Calculated properties

At the MACE-MPA-0 (machine-learned potential) level, orthorhombic CdHg2SeTe2 in Imm2 shows a ΔHf of -0.31 eV/atom.

According to PET-OMat-S (machine-learned potential), tetragonal V4Co4Ni in I4/mmm has a ΔHf of -0.14 eV/atom.

According to HSE06+D3(BJ), Ta2W2Se7Te in Pm has a ΔHf of -0.70 eV/atom.

According to PBEsol, Pb4Sn2S2TeSe3 in Amm2 has a ΔHf of -0.43 eV/atom.

At the r2SCAN level, tetragonal Sn2HgBi2 in P4/mbm shows a ΔHf of 0.17 eV/atom.

At the r2SCAN level, monoclinic Ca2Pd2Ge in C2/c shows a ΔHf of -0.80 eV/atom.

According to LDA, Al2SiS in I-42d has a ΔHf of -0.40 eV/atom.

According to optPBE-vdW, CdZn4O5 in I-4 (remark: doubtful: it includes the strain energy of another functional's geometry) has a ΔHf of -1.50 eV/atom.